Calculated properties

1. orthorhombic Gd2B3C2 in Cmmm, no. 65, -0.75% uniaxial deformation along [001]: PBEsol+U density of states within about 0.2 eV of the Fermi level 0.295 states/eV per atom, spin polarisation near the Fermi level -3.08 %, largest spin moment on one atom 6.913 μB
2. cubic Pt7Ta in Fm-3m, no. 225, in the TaIr7 lattice: r2SCAN meta-GGA density of states within about 0.2 eV of the Fermi level 0.830 states/eV per atom